| formula | space group | theory | closest Sb–O contact distance [angstrom] | closest Bi–O contact distance [angstrom] | closest Ba–O contact distance [angstrom] |
|---|---|---|---|---|---|
| Bi$_7$Ba$_{10}$Sb$_3$O$_{30}$ | No. 2 | DFT (r2SCAN) | 2.00 | 2.11 | 2.70 |